Simulation summary

## tetragonal LaIr2GeSi [I4mm]
DFT (PBEsol) results
remark: without LO-TO splitting
highest-frequency Γ mode without LO–TO splitting: 379 cm-1

## InAl6As3Sb4 [R3m]
MACE-MPA-0 (machine-learned potential) results
remark: without LO-TO splitting
highest-frequency Γ mode without LO–TO splitting: 330 cm-1

## rhombohedral V2Nb2Ge3 [R-3m]
MACE-MPA-0 (machine-learned potential) results
remark: without LO-TO splitting
highest-frequency Γ mode without LO–TO splitting: 252 cm-1

## monoclinic Na2SiS3 [C2/m]
SG4 results
remark: without LO-TO splitting
highest-frequency Γ mode without LO–TO splitting: 581 cm-1

## monoclinic C10H16N4O4 [P2_1/c], under 3 GPa
HSE06+D3(BJ) results
remark: without LO-TO splitting
highest-frequency Γ mode without LO–TO splitting: 3292 cm-1

## tetragonal AgAlHfSe4 [I-4]
PET-OMAD-S (machine-learned potential) results
remark: without LO-TO splitting
highest-frequency Γ mode without LO–TO splitting: 345 cm-1

## rhombohedral La2MnAlO6 [R-3]
MACE-MPA-0 (machine-learned potential) results
remark: without LO-TO splitting
highest-frequency Γ mode without LO–TO splitting: 566 cm-1

## nickeline (nickel monoarsenide), biaxial ε∥ = +1.5%, (0001) plane
DFT (PBEsol) results
remark: without LO-TO splitting
highest-frequency Γ mode without LO–TO splitting: 312 cm-1